α-MoSi2 (I4/mmm), (0 0 1) face, slab: large / BEEF-vdW, on RPBE's structures / CO adsorption energy (BEEF-vdW) -0.37 eV